Computed values

| formula | space group | system | method | remark | result |
|---|---|---|---|---|---|
| Mo1 Re1 S4 | - | 2D sheet, +3% biaxial strain in its plane | DFT-PBEsol | - | mean NN distance 2.379 Å; vertical height h between the lowest and highest atoms 3.150 Å; shortest S nearest-neighbour distance 2.364 Å; longest S bond length in the first coordination shell 2.455 Å |
| Mo5 N6 Zr1 | C2/m, No. 12 | +1.6% biaxial strain in the (001) plane, other dimensions held | DFT-r2SCAN | - | mean NN distance 2.180 Å; shortest N nearest-neighbour distance 2.155 Å; longest N bond length in the first coordination shell 2.310 Å |
| FeB₂ (iron diboride) | Pnma, No. 62 | +2% biaxial strain in the (010) plane, other dimensions held | DFT-r2SCAN | - | mean NN distance 1.836 Å; shortest B nearest-neighbour distance 1.738 Å; longest B bond length in the first coordination shell 2.264 Å |
| rutile tantalum dioxide | - | +0.75% shear strain between [001] and [100] | DFT-PBEsol | - | mean NN distance 2.007 Å; shortest O nearest-neighbour distance 2.007 Å; longest O bond length in the first coordination shell 2.069 Å |
| HfSiO4 | I41md | on the lattice of GeSiO4 | DFT (LDA) | - | mean NN distance 1.718 Å; average of the 6 shortest interatomic distances from the Hf site 1.941 Å |
| MnSe (manganese selenide) | R3̄m, No. 166 | on the lattice of MnS | DFT-PBE | - | mean NN distance 2.566 Å; average of the 6 shortest interatomic distances from the Se site 2.566 Å |
| Ag2BiAsO6 | R3 | on the lattice of Ag2BiSbO6 | DFT (LDA) | - | mean NN distance 1.990 Å; average of the 6 shortest interatomic distances from the As site 1.891 Å |
| M'-yttrium tantalate | P2/c, No. 13 | +1% biaxial strain in the (100) plane, other dimensions held | DFT-PBEsol | - | mean NN distance 1.984 Å; shortest Ta nearest-neighbour distance 1.879 Å; longest Ta bond length in the first coordination shell 2.197 Å |
| Ga5N2As3 | C2 | -3% biaxial strain in the (100) plane, other dimensions held | DFT-PBEsol | - | mean NN distance 2.077 Å; shortest N nearest-neighbour distance 1.939 Å; longest N bond length in the first coordination shell 1.994 Å |
| rh-indium oxide | - | +3.6% biaxial strain in the (0001) plane, other dimensions held | DFT-PBE | - | mean NN distance 2.219 Å; shortest O nearest-neighbour distance 2.219 Å; longest O bond length in the first coordination shell 2.339 Å |
| ordered W₀.₅Mo₀.₅O₃ | P4mm, No. 99 | +2% biaxial strain in the (001) plane | DFT-PBEsol | doubtful | mean NN distance 1.825 Å; shortest Mo nearest-neighbour distance 1.708 Å |
| La1 O6 Pb2 Ta1 | R3̄, No. 148 | +3.6% shear strain between [11-20] and [0001] | DFT-PBE | - | mean NN distance 2.164 Å; shortest Ta nearest-neighbour distance 2.007 Å; longest Ta bond length in the first coordination shell 2.031 Å |
| C1 Ge2 Si2 Sn1 | Imm2, No. 44 | +2.4% biaxial strain in the (010) plane, other dimensions held | DFT-PBE | - | mean NN distance 2.161 Å; shortest C nearest-neighbour distance 1.905 Å; longest C bond length in the first coordination shell 1.905 Å |
| Cs₂Se (cesium selenide) | P6₃/mmc, No. 194 | on the lattice of Cs2S | DFT-PBE | - | mean NN distance 3.564 Å; average of the 3 shortest interatomic distances from the Se site 3.378 Å |
| Ga1 In1 O3 | R3̄, No. 148 | +2% biaxial strain in the (0001) plane, other dimensions held | DFT-PBE | - | mean NN distance 2.041 Å; shortest O nearest-neighbour distance 2.011 Å; longest O bond length in the first coordination shell 2.331 Å |
| C1 Nb4 O3 | Pmmm, No. 47 | on the lattice of Nb4CN3 | DFT-PBEsol | - | mean NN distance 2.165 Å; average of the 6 shortest interatomic distances from the O site 2.218 Å |
| baddeleyite-type TaNO | - | +1.5% uniaxial strain along [100], other dimensions held | DFT (LDA) | - | mean NN distance 2.022 Å; shortest O nearest-neighbour distance 2.008 Å; longest O bond length in the first coordination shell 2.140 Å |
| LiH | Fm-3m | +2% biaxial strain in the (001) plane, other dimensions held | DFT-PBEsol | - | mean NN distance 1.990 Å; shortest Li nearest-neighbour distance 1.990 Å; longest Li bond length in the first coordination shell 2.030 Å |
| GaS | - | sheet, +1.2% biaxial strain in its plane | DFT-PBE | - | mean NN distance 2.375 Å; vertical height h between the lowest and highest atoms 4.588 Å; shortest S nearest-neighbour distance 2.375 Å; longest S bond length in the first coordination shell 2.375 Å |
| Ag1 Co9 | Amm2, No. 38 | on the lattice of Co9Cu | DFT-PBE | - | mean NN distance 2.405 Å; average of the 12 shortest interatomic distances from the Ag site 2.549 Å |
| 1T-hafnium diselenide | - | +3% shear strain between [11-20] and [0001] | PBE+D3(BJ) | - | mean NN distance 2.664 Å; shortest Se nearest-neighbour distance 2.664 Å; longest Se bond length in the first coordination shell 2.668 Å |
| Hf1 N3 Nb1 Zr1 | Imm2, No. 44 | +2% uniaxial strain along [100], other dimensions held | DFT-PBEsol | - | mean NN distance 2.224 Å; shortest Hf nearest-neighbour distance 2.210 Å; longest Hf bond length in the first coordination shell 2.229 Å |
| As₂S₃ (arsenic trisulfide) | - | 2D sheet | DFT-PBEsol | - | mean NN distance 2.371 Å; vertical height h between the lowest and highest atoms 5.464 Å; unit cell dimension a 3.556 Å; lattice parameter b 8.999 Å; mean radius of the first coordination shell around the sulfur site 2.442 Å |
| V6FeAu | Pm-3 | +3.6% shear strain between [110] and [001] | DFT-PBEsol | - | mean NN distance 2.338 Å; shortest Fe nearest-neighbour distance 2.569 Å; longest Fe bond length in the first coordination shell 2.644 Å |